I2NiSe6 (space group P-1, #2)
functional: r2SCAN+rVV10
mass density: 5.23 g cm⁻³
energy above the lowest-energy combination of other phases: 47 meV/atom
cohesion energy: 2.74 eV/atom

AgCs2F6Fe (space group Fm-3m, #225)
functional: r2SCAN+U
mass density: 5.22 g cm⁻³
energy above the lowest-energy combination of other phases: -27 meV/atom

Nb2Fe4Co7 (space group R-3m)
functional: PBE
mass density: 8.58 g cm⁻³
energy above the lowest-energy combination of other phases: 116 meV/atom
cohesion energy: 5.31 eV/atom
density of states at the Fermi level: 1.40 per eV per atom

Be2Mg3Te5 (space group P21, #4)
functional: r2SCAN+rVV10
mass density: 4.23 g cm⁻³
energy above the lowest-energy combination of other phases: 37 meV/atom
cohesion energy: 3.34 eV/atom